Computed values

When zinc silicon nitride [R3m, #160] (-3% biaxial strain in the (0001) plane) is calculated with PBEsol on HSE06 bands with spin–orbit coupling, the orientation-averaged electron mobility at 300 K is 297.4 cm²/Vs, the mean electron mobility in the plane of strain at 300 K is 325.8 cm²/Vs, the electron mobility perpendicular to the strained plane at 300 K is 240.7 cm²/Vs, the directionally averaged hole mobility at 300 K is 44.84 cm²/Vs and the average hole mobility in the strained plane at 300 K is 62.69 cm²/Vs.